Computed values

RbPdAsS₄ (I4/mcm) | r2SCAN+rVV10 | 4p-projected electron count per As site in the occupied bands: 2.7 | 3p-projected electron count per S site in the occupied bands: 4.6 | centre of gravity of the occupied S 3p states with respect to the top of the valence band: -2.60 eV